Calculated properties

Within r²SCAN, an O atom (bonded to 3 Ga at 1.82 to 2.03 Å) in amorphous In-Ga-O with In:Ga = 1:2 (defect-free, quenched sample 1) (remark: such values missed their lab check; a learned potential made the glass) is found to have a quadrupole coupling C_Q of ¹⁷O of 5.20 MHz and a field-gradient asymmetry η of 0.84.
An O atom (bonded to 4 In; 3.21 Å from the defect) at interstitial H (charge +1; as a hydroxyl; nearest metals In at 2.8 Å, Ga at 2.9 Å, In at 2.9 Å, In at 3.1 Å and In at 3.1 Å) in amorphous In-Ga oxide (In:Ga = 3:1) was studied in HSE06 on r²SCAN geometries (remark: such values missed their lab check; a learned potential made the glass; includes a lasting rearrangement of the glass), where its quadrupole coupling C_Q of ¹⁷O equals -2.37 MHz.
Within HSE06 on r²SCAN geometries, an O atom (bonded to 2 Ga and 1 Zn; 3.84 Å from the defect) at an O vacancy (charge 0; the missing O was bonded to 3 Ga; nearest metals Ga at 1.4 Å, Ga at 1.6 Å, Ga at 2.3 Å, Ga at 3.4 Å and Zn at 3.4 Å) in amorphous Ga-Zn-O with Ga:Zn = 2:1 (remark: such values missed their lab check; a learned potential made the glass; the sign means little, as η is near 1) is found to have a quadrupole coupling C_Q of ¹⁷O of -4.59 MHz.
Within HSE06 on r²SCAN geometries, an O atom (bonded to 1 Ga and 2 Zn; 3.60 Å from the defect) at interstitial H (charge +1; as a hydroxyl; nearest metals Ga at 2.5 Å, Ga at 2.6 Å, Ga at 2.7 Å, In at 2.8 Å and Zn at 2.8 Å) in amorphous InGaZnO4 quenched at 270 K/ps (remark: such values missed their lab check; a learned potential made the glass) is found to have a quadrupole coupling C_Q of ¹⁷O of 4.11 MHz.
Within r²SCAN, an O atom (bonded to 4 In; 2.95 Å from the defect) at interstitial H (charge +1; as a hydroxyl; nearest metals In at 2.5 Å, In at 2.6 Å, In at 2.6 Å, In at 2.9 Å and In at 3.1 Å) in a-InGaZnO (In:Ga:Zn = 10:1:1) (remark: such values missed their lab check; a learned potential made the glass) is found to have a quadrupole coupling C_Q of ¹⁷O of -2.38 MHz and a field-gradient asymmetry η of 0.68.
Within LAK on r²SCAN geometries, an O atom (bonded to 2 Ga and 1 Zn; 3.62 Å from the defect) at interstitial H (charge +1; as a hydroxyl; nearest metals Zn at 2.4 Å, Zn at 2.5 Å, Ga at 2.6 Å, Zn at 2.7 Å and In at 2.7 Å) in a-InGaZnO (In:Ga:Zn = 1:3:2) (remark: such values missed their lab check; a learned potential made the glass; the sign means little, as η is near 1) is found to have a quadrupole coupling C_Q of ¹⁷O of -2.34 MHz.
An O atom (bonded to 1 In and 2 Ga; 3.99 Å from the defect) at interstitial H (charge -1; as a hydroxyl; nearest metals Ga at 2.3 Å, In at 2.5 Å, Ga at 2.6 Å, In at 2.8 Å and Ga at 2.9 Å) in a-InGaZnO (In:Ga:Zn = 1:2:1) was studied in r²SCAN (remark: such values missed their lab check; a learned potential made the glass; it may ionize in a larger cell; metals trap two of the electrons, and in HSE06 such forms are almost never as stable as charge +1; includes a lasting rearrangement of the glass), where its quadrupole coupling C_Q of ¹⁷O equals 4.07 MHz and its field-gradient asymmetry η equals 0.88.
An O atom (bonded to 1 In and 2 Ga at 1.81 to 2.38 Å) in a-InGaZnO (In:Ga:Zn = 1:1:2) (defect-free, quenched sample 2) was studied in r²SCAN with semicore states (remark: such values missed their lab check; a learned potential made the glass), where its quadrupole coupling C_Q of ¹⁷O equals 4.56 MHz.
Within LAK on r²SCAN geometries, an O atom (bonded to 1 In, 1 Ga and 1 Zn; 2.84 Å from the defect) at an O vacancy (charge 0; the missing O was bonded to 1 In and 2 Ga; nearest metals Ga at 1.4 Å, Ga at 1.7 Å, In at 2.3 Å, Ga at 3.5 Å and Zn at 3.6 Å) in a-InGaZnO (In:Ga:Zn = 2:3:1) (remark: such values missed their lab check; a learned potential made the glass) is found to have a quadrupole coupling C_Q of ¹⁷O of 2.82 MHz.
An O atom (bonded to 3 In and 1 Zn at 2.05 to 2.32 Å) in a-InGaZnO (In:Ga:Zn = 2:1:2) (defect-free, quenched sample 1) was studied in HSE06 on r²SCAN geometries (remark: such values missed their lab check; a learned potential made the glass), where its quadrupole coupling C_Q of ¹⁷O equals -3.10 MHz.
An O atom (bonded to 1 In and 2 Ga at 1.84 to 2.09 Å) in amorphous In-Ga oxide (In:Ga = 1:5) (defect-free, quenched sample 1) was studied in LAK on r²SCAN geometries (remark: such values missed their lab check; a learned potential made the glass), where its quadrupole coupling C_Q of ¹⁷O equals 4.82 MHz.
An O atom (bonded to 3 Ga and 1 Zn; 3.10 Å from the defect) at interstitial H (charge -1; as H on metal; nearest metals Zn at 1.6 Å, Ga at 1.8 Å, Ga at 2.7 Å, Ga at 3.4 Å and Ga at 3.4 Å) in a-InGaZnO (In:Ga:Zn = 1:4:1) was studied in HSE06 on r²SCAN geometries (remark: such values missed their lab check; a learned potential made the glass; usually not the lowest form at this charge; the sign means little, as η is near 1), where its quadrupole coupling C_Q of ¹⁷O equals -2.52 MHz.
An O atom (bonded to 4 Zn; 3.27 Å from the defect) at interstitial H (charge -1; as a hydroxyl; nearest metals Zn at 2.2 Å, Zn at 2.3 Å, In at 2.5 Å, Zn at 2.7 Å and Zn at 2.9 Å) in amorphous In-Ga-Zn oxide (In:Ga:Zn = 1:1:4) was studied in LAK on r²SCAN geometries (remark: such values missed their lab check; a learned potential made the glass; metals trap two of the electrons, and in HSE06 such forms are almost never as stable as charge +1; includes a lasting rearrangement of the glass), where its quadrupole coupling C_Q of ¹⁷O equals -1.27 MHz.
Within r²SCAN, an O atom (bonded to 1 Ga and 2 Zn; 3.19 Å from the defect) at interstitial H (charge +1; as a hydroxyl; nearest metals Zn at 2.2 Å, Ga at 2.4 Å, Zn at 2.4 Å, In at 2.6 Å and In at 2.8 Å) in amorphous In-Ga-Zn oxide (In:Ga:Zn = 2:1:1) (remark: such values missed their lab check; a learned potential made the glass; the sign means little, as η is near 1) is found to have a quadrupole coupling C_Q of ¹⁷O of 4.49 MHz and a field-gradient asymmetry η of 0.91.
Within r²SCAN, an O atom (bonded to 3 In and 1 Ga; 3.46 Å from the defect) at an O vacancy (charge +2; the missing O was bonded to 2 In and 2 Ga; nearest metals In at 2.2 Å, Ga at 2.2 Å, Ga at 2.3 Å, In at 2.4 Å and In at 3.0 Å) in a-InGaZnO (In:Ga:Zn = 3:2:1) (remark: such values missed their lab check; a learned potential made the glass; includes a lasting rearrangement of the glass) is found to have a quadrupole coupling C_Q of ¹⁷O of -1.37 MHz and a field-gradient asymmetry η of 0.60.
Within HSE06 on r²SCAN geometries, an O atom (bonded to 2 In and 1 Ga; 2.85 Å from the defect) at an O vacancy holding one H (charge +1; as H on metal; the missing O was bonded to 1 In, 1 Ga and 1 Zn; nearest metals Ga at 2.0 Å, Zn at 2.0 Å, In at 2.2 Å, In at 3.2 Å and In at 3.3 Å) in a-InGaZnO (In:Ga:Zn = 4:2:3) (remark: such values missed their lab check; a learned potential made the glass; includes a lasting rearrangement of the glass) is found to have a quadrupole coupling C_Q of ¹⁷O of 5.61 MHz.